First-principles data

NbMnIr2 in P4/mmm | DFT-r2SCAN | PDOS(EF) of niobium 4d orbitals per eV per atom of Nb 0.80 | PDOS(EF) of manganese 3d orbitals per eV per atom of Mn 0.84 | PDOS(EF) of iridium 5d orbitals per eV per atom of Ir 0.40
As3BaSn3 in R-3, No. 148 | r2SCAN+rVV10 | PDOS(EF) of barium 5d orbitals per eV per atom of Ba 0.092 | PDOS(EF) of tin 5s orbitals per eV per atom of Sn 0.075 | PDOS(EF) of tin 5p orbitals per eV per atom of Sn 0.084 | PDOS(EF) of arsenic 4s orbitals per eV per atom of As 0.004 | PDOS(EF) of arsenic 4p orbitals per eV per atom of As 0.11
Cu3GaY4 in R-3m, No. 166 | DFT-r2SCAN | PDOS(EF) of yttrium 4d orbitals per eV per atom of Y 0.78 | PDOS(EF) of copper 3d orbitals per eV per atom of Cu 0.11 | PDOS(EF) of gallium 4s orbitals per eV per atom of Ga 0.021 | PDOS(EF) of gallium 4p orbitals per eV per atom of Ga 0.53
NbNi14Sn in P4/mmm, No. 123 | DFT-r2SCAN | PDOS(EF) of niobium 4d orbitals per eV per atom of Nb 0.54 | PDOS(EF) of nickel 3d orbitals per eV per atom of Ni 0.87 | PDOS(EF) of tin 5s orbitals per eV per atom of Sn 0.028 | PDOS(EF) of tin 5p orbitals per eV per atom of Sn 0.29
Ni7GeSi2 in I4/mmm | DFT-r2SCAN | PDOS(EF) of nickel 3d orbitals per eV per atom of Ni 0.40 | PDOS(EF) of germanium 4s orbitals per eV per atom of Ge 0.026 | PDOS(EF) of germanium 4p orbitals per eV per atom of Ge 0.28 | PDOS(EF) of silicon 3p orbitals per eV per atom of Si 0.26
MnSb2Sc6 in P-62m, No. 189 | DFT-r2SCAN | PDOS(EF) of scandium 3d orbitals per eV per atom of Sc 0.58 | PDOS(EF) of manganese 3d orbitals per eV per atom of Mn 0.14 | PDOS(EF) of antimony 5s orbitals per eV per atom of Sb 0.002 | PDOS(EF) of antimony 5p orbitals per eV per atom of Sb 0.043
As3La2Pt4Zn in P-4m2, No. 115 | DFT-r2SCAN | PDOS(EF) of lanthanum 5d orbitals per eV per atom of La 0.58 | PDOS(EF) of lanthanum 4f orbitals per eV per atom of La 0.11 | PDOS(EF) of platinum 5d orbitals per eV per atom of Pt 0.28 | PDOS(EF) of zinc 3d orbitals per eV per atom of Zn 0.011 | PDOS(EF) of arsenic 4s orbitals per eV per atom of As 0.046 | PDOS(EF) of arsenic 4p orbitals per eV per atom of As 0.30
Mg3Pd4Pt3P2 in Cmmm | DFT-r2SCAN | PDOS(EF) of palladium 4d orbitals per eV per atom of Pd 0.18 | PDOS(EF) of platinum 5d orbitals per eV per atom of Pt 0.18 | PDOS(EF) of phosphorus 3p orbitals per eV per atom of P 0.35
PrNi2P2 in I4/mmm | DFT-r2SCAN | PDOS(EF) of praseodymium 5d orbitals per eV per atom of Pr 0.33 | PDOS(EF) of nickel 3d orbitals per eV per atom of Ni 0.42 | PDOS(EF) of phosphorus 3p orbitals per eV per atom of P 0.20
Ti2PdAl3 in P63/mmc | DFT-r2SCAN | PDOS(EF) of titanium 3d orbitals per eV per atom of Ti 1.03 | PDOS(EF) of palladium 4d orbitals per eV per atom of Pd 0.22 | PDOS(EF) of aluminum 3p orbitals per eV per atom of Al 0.14
PSiTa4 in P4/mcc, No. 124 | DFT-r2SCAN | PDOS(EF) of tantalum 5d orbitals per eV per atom of Ta 0.76 | PDOS(EF) of silicon 3p orbitals per eV per atom of Si 0.074 | PDOS(EF) of phosphorus 3p orbitals per eV per atom of P 0.080
La2CoNi3 in R-3m | DFT-r2SCAN | PDOS(EF) of lanthanum 5d orbitals per eV per atom of La 0.46 | PDOS(EF) of lanthanum 4f orbitals per eV per atom of La 0.078 | PDOS(EF) of nickel 3d orbitals per eV per atom of Ni 0.44 | PDOS(EF) of cobalt 3d orbitals per eV per atom of Co 0.81
Cu7Mn11O24 in P1, No. 1 | r2SCAN+U | PDOS(EF) of copper 3d orbitals per eV per atom of Cu 0.15 | PDOS(EF) of manganese 3d orbitals per eV per atom of Mn 0.038 | PDOS(EF) of oxygen 2p orbitals per eV per atom of O 0.039
Ti4NiSi4 in Pnma | DFT-r2SCAN | PDOS(EF) of titanium 3d orbitals per eV per atom of Ti 0.96 | PDOS(EF) of nickel 3d orbitals per eV per atom of Ni 0.40 | PDOS(EF) of silicon 3p orbitals per eV per atom of Si 0.11
LaTiSi in P4/nmm | DFT-r2SCAN | PDOS(EF) of lanthanum 5d orbitals per eV per atom of La 0.51 | PDOS(EF) of lanthanum 4f orbitals per eV per atom of La 0.055 | PDOS(EF) of titanium 3d orbitals per eV per atom of Ti 0.69 | PDOS(EF) of silicon 3p orbitals per eV per atom of Si 0.10
CoMn2Se4 in C2/m, No. 12 | DFT-r2SCAN | PDOS(EF) of cobalt 3d orbitals per eV per atom of Co 0.36 | PDOS(EF) of manganese 3d orbitals per eV per atom of Mn 0.23 | PDOS(EF) of selenium 4p orbitals per eV per atom of Se 0.41
HgSr4Tl3 in I4/mmm, No. 139 | DFT-r2SCAN | PDOS(EF) of strontium 4d orbitals per eV per atom of Sr 0.42 | PDOS(EF) of mercury 5d orbitals per eV per atom of Hg 0.018 | PDOS(EF) of thallium 6s orbitals per eV per atom of Tl 0.045 | PDOS(EF) of thallium 6p orbitals per eV per atom of Tl 0.79
GaNiPdPt in F-43m, No. 216 | DFT-r2SCAN | PDOS(EF) of nickel 3d orbitals per eV per atom of Ni 1.17 | PDOS(EF) of palladium 4d orbitals per eV per atom of Pd 0.32 | PDOS(EF) of platinum 5d orbitals per eV per atom of Pt 0.40 | PDOS(EF) of gallium 4s orbitals per eV per atom of Ga 0.030 | PDOS(EF) of gallium 4p orbitals per eV per atom of Ga 0.29
Cr3Rh in Pm-3n, No. 223 | DFT-r2SCAN | PDOS(EF) of chromium 3d orbitals per eV per atom of Cr 0.99 | PDOS(EF) of rhodium 4d orbitals per eV per atom of Rh 0.70
Ag7F12In in R-3, No. 148 | DFT-r2SCAN | PDOS(EF) of silver 4d orbitals per eV per atom of Ag 0.72 | PDOS(EF) of indium 5s orbitals per eV per atom of In 0.003 | PDOS(EF) of indium 5p orbitals per eV per atom of In 0.009 | PDOS(EF) of fluorine 2p orbitals per eV per atom of F 0.20
Lu3Ni6Si2 in Im-3m, No. 229 | DFT-r2SCAN | PDOS(EF) of lutetium 5d orbitals per eV per atom of Lu 0.21 | PDOS(EF) of lutetium 4f orbitals per eV per atom of Lu 0.003 | PDOS(EF) of nickel 3d orbitals per eV per atom of Ni 0.25 | PDOS(EF) of silicon 3p orbitals per eV per atom of Si 0.27
AgCa2Zn in P2_1/m, No. 11 | DFT-r2SCAN | PDOS(EF) of calcium 3d orbitals per eV per atom of Ca 0.61 | PDOS(EF) of silver 4d orbitals per eV per atom of Ag 0.031 | PDOS(EF) of zinc 3d orbitals per eV per atom of Zn 0.005
TaTe8Zr3 in R-3m, No. 166 | r2SCAN+rVV10 | PDOS(EF) of zirconium 4d orbitals per eV per atom of Zr 0.62 | PDOS(EF) of tantalum 5d orbitals per eV per atom of Ta 1.26 | PDOS(EF) of tellurium 5s orbitals per eV per atom of Te 0.007 | PDOS(EF) of tellurium 5p orbitals per eV per atom of Te 0.17
AlGeSc in Cmcm, No. 63 | DFT-r2SCAN | PDOS(EF) of scandium 3d orbitals per eV per atom of Sc 0.50 | PDOS(EF) of aluminum 3p orbitals per eV per atom of Al 0.086 | PDOS(EF) of germanium 4s orbitals per eV per atom of Ge 0.015 | PDOS(EF) of germanium 4p orbitals per eV per atom of Ge 0.21
CuPd3Y3 in Imm2, No. 44 | DFT-r2SCAN | PDOS(EF) of yttrium 4d orbitals per eV per atom of Y 0.63 | PDOS(EF) of palladium 4d orbitals per eV per atom of Pd 0.10 | PDOS(EF) of copper 3d orbitals per eV per atom of Cu 0.063
Pd4AuHgAs in P4/mmm | DFT-r2SCAN | PDOS(EF) of palladium 4d orbitals per eV per atom of Pd 0.15 | PDOS(EF) of gold 5d orbitals per eV per atom of Au 0.039 | PDOS(EF) of mercury 5d orbitals per eV per atom of Hg 0.013 | PDOS(EF) of arsenic 4s orbitals per eV per atom of As 0.041 | PDOS(EF) of arsenic 4p orbitals per eV per atom of As 0.32
Zr3NiPd3As4 in Pm | DFT-r2SCAN | PDOS(EF) of zirconium 4d orbitals per eV per atom of Zr 0.18 | PDOS(EF) of nickel 3d orbitals per eV per atom of Ni 0.13 | PDOS(EF) of palladium 4d orbitals per eV per atom of Pd 0.068 | PDOS(EF) of arsenic 4s orbitals per eV per atom of As 0.003 | PDOS(EF) of arsenic 4p orbitals per eV per atom of As 0.066
Ba2MgGa3Sn4 in P-4m2 | DFT-r2SCAN | PDOS(EF) of barium 5d orbitals per eV per atom of Ba 0.21 | PDOS(EF) of gallium 4s orbitals per eV per atom of Ga 0.11 | PDOS(EF) of gallium 4p orbitals per eV per atom of Ga 0.18 | PDOS(EF) of tin 5s orbitals per eV per atom of Sn 0.053 | PDOS(EF) of tin 5p orbitals per eV per atom of Sn 0.28
ordered Sr0.5Ca0.5Zn5 in Pmmm, No. 47 | DFT-r2SCAN | PDOS(EF) of strontium 4d orbitals per eV per atom of Sr 0.74 | PDOS(EF) of calcium 3d orbitals per eV per atom of Ca 0.55 | PDOS(EF) of zinc 3d orbitals per eV per atom of Zn 0.007
HfIrSc in Pnma, No. 62 | DFT-r2SCAN | PDOS(EF) of scandium 3d orbitals per eV per atom of Sc 0.87 | PDOS(EF) of hafnium 5d orbitals per eV per atom of Hf 0.93 | PDOS(EF) of iridium 5d orbitals per eV per atom of Ir 0.22
F5Se2Si in C2/m, No. 12 | r2SCAN+rVV10 | PDOS(EF) of silicon 3p orbitals per eV per atom of Si 0.001 | PDOS(EF) of selenium 4p orbitals per eV per atom of Se 0.41 | PDOS(EF) of fluorine 2p orbitals per eV per atom of F 0.007
Ca2IrP4Rh3 in P-4m2, No. 115 | DFT-r2SCAN | PDOS(EF) of calcium 3d orbitals per eV per atom of Ca 0.24 | PDOS(EF) of rhodium 4d orbitals per eV per atom of Rh 0.32 | PDOS(EF) of iridium 5d orbitals per eV per atom of Ir 0.48 | PDOS(EF) of phosphorus 3p orbitals per eV per atom of P 0.27